Calculations on TiPdPt6 (P4/mmm) with r²SCAN yield a states at the Fermi level of 0.90 per eV per atom.
Calculations on perovskite CaPdH3 (Pm-3m) with r²SCAN yield a states at the Fermi level of 0.12 per eV per atom.
With r²SCAN, we obtain for Sc2N (P63mc) a states at the Fermi level of 0.36 per eV per atom.
Calculations on La4Bi2PN2 (C2/m) with r2SCAN+rVV10 yield a states at the Fermi level of 0.26 per eV per atom.
With r²SCAN, we obtain for ordered ZrIn0.8Al0.2 (P4/mmm) a states at the Fermi level of 0.58 per eV per atom.
With r²SCAN, we obtain for FeIr5 (Cm) a states at the Fermi level of 0.91 per eV per atom.
Calculations on CoGaAl2 (Cmcm) with r²SCAN yield a states at the Fermi level of 0.19 per eV per atom.
With r2SCAN+rVV10, we obtain for Ba2RhZnN (P21/m) a states at the Fermi level of 0.21 per eV per atom.